{"compound": "monoclinic ZrO2", "system": "Cl atom occupying an O lattice site (Cl_O), S = 1/2 center of charge +2 and roughly C1 symmetry, on the O site coordinated by 3 Zr at 2.09 Å on average", "method": "PBEsol on HSE06 geometries", "remark": "this charge is never the stable one", "net spin on all the Cl atoms [electrons]": 0.18, "net spin on all the O atoms [electrons]": 0.84, "net spin on all the Zr atoms [electrons]": -0.02}
{"compound": "Si", "system": "Cl on a lattice site (Cl_Si), +2 charge state, S = 1/2, near-C2v symmetry", "method": "r²SCAN on HSE06 geometries", "net spin on all the Cl atoms [electrons]": 0.06, "net spin on all the Si atoms [electrons]": 0.94}